DFT results

At the DFT (LDA) level, substitutional silicon on the carbon site (next to 3 Hf and 3 Ta) in rhombohedral V2HfTa2C5 (R3m, no. 160) (on 1 of 20 sublattice sites) shows a D(E) averaged from about 0.4 eV below to about 0.4 eV above EF of 0.375 states/eV per atom.
At the vdW-DF-C09 level, Cd substituting for Mg in Mg2Au9Ag (P4/mmm) (1 in 4) shows a D(E) averaged from about 0.4 eV below to about 0.4 eV above EF of 0.280 states/eV per atom.
At the DFT-PBEsol level, substitutional manganese on the cobalt site (site 3 of 3) in orthorhombic Co5CuAl6 (Cmmm, no. 65) (5% Mn-doped) shows a D(E) averaged from about 0.4 eV below to about 0.4 eV above EF of 0.568 states/eV per atom, a spin polarisation of the electronic states near the Fermi level of 2.60 % and a maximum site-projected spin moment of 0.096 μB.
According to BEEF-vdW, a neutral Ta vacancy in TaRuPtPd (Pmmm) (32-atom cell) has a D(E) averaged from about 0.4 eV below to about 0.4 eV above EF of 0.844 states/eV per atom.
At the DFT-r2SCAN level, substitutional zinc on the gold site in Heusler ZrAu2In (Fm-3m, no. 225) (on 1 of 16 sublattice sites) shows a D(E) averaged from about 0.4 eV below to about 0.4 eV above EF of 0.363 states/eV per atom.
At the DFT-HSE06 level, cubic AgTeF6 (Fm-3m, no. 225) shows a D(E) averaged from about 0.4 eV below to about 0.4 eV above EF of 0.159 states/eV per atom.
According to BLYP, trigonal Co6Ni7Cu (P3m1, no. 156) has a D(E) averaged from about 0.4 eV below to about 0.4 eV above EF of 1.242 states/eV per atom, a spin polarisation of the electronic states near the Fermi level of -67.64 % and a maximum site-projected spin moment of 1.741 μB.
At the HISS level, substitutional platinum on the titanium site in cubic TiAl3 (on 1 of 8 sublattice sites) shows a D(E) averaged from about 0.4 eV below to about 0.4 eV above EF of 0.343 states/eV per atom.
According to DFT-r2SCAN, substitutional platinum on the iridium site (6-fold site) in monoclinic Ir3Ni5Si8 (Cm, no. 8) (on 1 of 6 sublattice sites) has a D(E) averaged from about 0.4 eV below to about 0.4 eV above EF of 0.228 states/eV per atom.
At the DFT-HSE06 level, substitutional lead on the aluminum site in rhombohedral Sc4Cu2GaAl (R-3m, no. 166) (on 1 of 4 sublattice sites) shows a D(E) averaged from about 0.4 eV below to about 0.4 eV above EF of 0.456 states/eV per atom.
At the DFT-HSE06 level, a neutral arsenic antisite on the selenium site (site 1 of 2) in monoclinic Y4SbAsSe2 (P2/m, no. 10) (32 atoms/cell) shows a D(E) averaged from about 0.4 eV below to about 0.4 eV above EF of 0.274 states/eV per atom.
At the MGGAC level, PdCu6 (R-3m) shows a D(E) averaged from about 0.4 eV below to about 0.4 eV above EF of 0.285 states/eV per atom.